Calculated properties

crystal	symmetry	case	functional	remark	result
orthorhombic Hf3N6Nb2W	#65	under an applied pressure of 20 GPa	revPBE	-	density of states N(E) averaged over approximately EF ± 0.4 eV 0.403 states/eV per atom
trigonal CGe7	#156	-	GFN1-xTB (tight binding)	-	density of states N(E) averaged over approximately EF ± 0.4 eV 0.155 states/eV per atom; elastic stiffness coefficient c11 97.61 GPa; elastic stiffness coefficient c12 111.0 GPa; elastic stiffness coefficient c13 56.00 GPa; elastic stiffness coefficient c33 158.1 GPa; elastic stiffness coefficient c44 24.53 GPa
trigonal HfMoN3Zr	#156	+2.4% isotropic strain within the (0001) plane	optB88-vdW	-	density of states N(E) averaged over approximately EF ± 0.4 eV 0.423 states/eV per atom
ScB12	Fm-3m	-2.25% biaxial strain in the (110) plane, other dimensions held	LDA	-	density of states N(E) averaged over approximately EF ± 0.4 eV 0.077 states/eV per atom
trigonal ordered W0.5Mo0.5N	#164	-	r2SCAN	doubtful: the cells may differ in a second way, such as a distortion that only some of them made, so their differences needn't come from the stated change	density of states N(E) averaged over approximately EF ± 0.4 eV 0.429 states/eV per atom
tetragonal Co2Pd3Si10	#139	-1.6% isotropic strain within the (001) plane	PBEsol	-	density of states N(E) averaged over approximately EF ± 0.4 eV 0.280 states/eV per atom; E_strained − E_unstrained 2.608 meV atom⁻¹; average in-plane stress (σxx + σyy)/2 (tensile > 0) -1.802 GPa
Co2Ni5Al7	P2/m	+1.2% biaxial strain in the (010) plane	LDA	-	density of states N(E) averaged over approximately EF ± 0.4 eV 0.487 states/eV per atom; E_strained − E_unstrained 2.068 meV atom⁻¹; average in-plane stress (σxx + σyy)/2 (tensile > 0) 2.856 GPa
tetragonal Al2Ir	#123	-	PBEsol	-	density of states N(E) averaged over approximately EF ± 0.4 eV 0.331 states/eV per atom
rhombohedral LiO13Ti8	#148	under an applied pressure of 8 GPa	PBE	-	density of states N(E) averaged over approximately EF ± 0.4 eV 0.285 states/eV per atom
TaCr2	P63/mmc	at 10 GPa	vdW-DF-cx	-	density of states N(E) averaged over approximately EF ± 0.4 eV 0.914 states/eV per atom
hexagonal CTa	#186	-	PBEsol	-	density of states N(E) averaged over approximately EF ± 0.4 eV 0.428 states/eV per atom
GePtS2Se2	P3m1	-	PBE+rVV10L	doubtful: the average over energy may be far from the value at the Fermi level itself, and can even change the other way	density of states N(E) averaged over approximately EF ± 0.4 eV 0.188 states/eV per atom
hexagonal P3V2W	#190	-	PBE	-	density of states N(E) averaged over approximately EF ± 0.4 eV 0.460 states/eV per atom
trigonal Al3B5N8	#156	-	LDA	-	density of states N(E) averaged over approximately EF ± 0.4 eV 0.179 states/eV per atom
trigonal Ag5Al5Cu2	#156	lattice parameters set to Ag5Cu2In5 values	rev-vdW-DF2	doubtful: a control may not isolate what it is meant to, or may not be quite as described	density of states N(E) averaged over approximately EF ± 0.4 eV 0.362 states/eV per atom
monoclinic MoSi8Ti4W3	#6	+1.6% isotropic strain within the (010) plane	rev-vdW-DF2	-	density of states N(E) averaged over approximately EF ± 0.4 eV 0.665 states/eV per atom